First-principles data

1. fluorine substituting for oxygen at the 180-degree domain wall on (100) in tetragonal BaTiO3, with a and b clamped to SrTiO3, charge +1, defect at (0.5, 0.5, 0) of the non-polar parent's cell, one defect per 65 Å² of wall, wall moving held flat: PBEsol on r²SCAN+rVV10 geometries (remark: not checked against measurements) DW migration barrier, defect-free, same wall area 0.335 eV
2. Zr substituting for Al at the 180° domain wall on (21-30) in wurtzite AlN, an IDB* with a kink every 2½ cells, whose step moves those kinks, charge +1, one defect per 123 Å² of wall: PBEsol on r²SCAN+rVV10 geometries (remark: not checked against measurements) DW migration barrier, defect-free, same wall area 1.397 eV
3. Gd in place of Hf paired with a vacancy of O at the 180° domain wall on (100) in polar orthorhombic (Pca21) HfO2, with the tetragonal pattern reversed and the polar layers in register, charge +1, defect at (0, 0, 0) and (0.25, -0.25, 0.25) of the non-polar parent's cell, 3-fold O site, one defect per 51 Å² of wall, wall moving with oxygen crossing the cation plane: LDA on r²SCAN+rVV10 geometries (remark: not checked against measurements) DW migration barrier, defect-free, same wall area 0.124 eV
4. Mg in place of Ga at the 180° domain wall on (11-20) in wurtzite GaN, the armchair inversion boundary, charge -1, one defect per 114 Å² of wall, wall moving held flat: LDA on r²SCAN+rVV10 geometries (remark: not checked against measurements) DW migration barrier, defect-free, same wall area 2.277 eV
5. substitutional lanthanum at the Hf site in the 180° polarization domain wall lying on (010) in Pca2_1 HfO2, with the tetragonal pattern reversed and the polar layers in register, which is locally Pbca, at +1% biaxial strain across the polar axis, charge -1, defect at (0, 0, 0) of the non-polar parent's cell, one defect per 53 Å² of wall, wall moving with oxygen crossing the cation plane: HSE06 on r²SCAN+rVV10 geometries (remark: not checked against measurements) DW migration barrier, defect-free, same wall area 0.973 eV
6. substitutional magnesium at the Hf site in the 180° polarization domain wall lying on (100) in Pca2_1 HfO2, with the tetragonal pattern kept and the polar layers in register, charge -2, defect at (0, 0, 0) of the non-polar parent's cell, one defect per 51 Å² of wall, wall moving with oxygen staying in its cation tetrahedron: PBEsol on r²SCAN+rVV10 geometries (remark: not checked against measurements; depends on the cell's width) DW migration barrier, defect-free, same wall area 0.321 eV